Computed values

intermetallic Ag₂Co₇Sn₃ [P3m1]
functional: MACE-MPA-0 (machine-learned potential)
shear modulus (Hill average): 20.45 GPa
Young's modulus (Hill average): 57.76 GPa
elastic constant C11: 216.6 GPa
elastic constant C12: 110.4 GPa
elastic constant C13: 84.49 GPa
elastic constant C33: 101.5 GPa

LaCeBr6 [P-6]
functional: PBE+D3(BJ)+U
largest spin moment on one atom: 0.991 μB